Simulation summary

compound	system	method	remark	calculated mean energy of the third-lowest minority-spin impurity band in the gap (above the valence band edge) [eV]	calculated bottom of the third-lowest minority-spin impurity band in the gap (above the valence band edge) [eV]	calculated top of the third-lowest minority-spin impurity band in the gap (above the valence band edge) [eV]	filling of the third-lowest minority-spin impurity band in the gap [%]	share on Cd of the third-lowest minority-spin impurity band in the gap [%]	share on Cd's neighbors of the third-lowest minority-spin impurity band in the gap [%]
Cd-doped 4H-SiC (P6₃mc, 1.3×10²¹ cm⁻³, 2.78% of Si sites substituted)	neutral dopants periodically arranged on hexagonal sites (4 C neighbors, symmetry 3m), undoped lattice constants from r2SCAN, SOC omitted	TASK on r2SCAN geometries	not checked against measurements; another form is close in energy, and other methods may prefer it; the valence band edge is ill-defined	0.860	0.62	1.05	0.0	19	40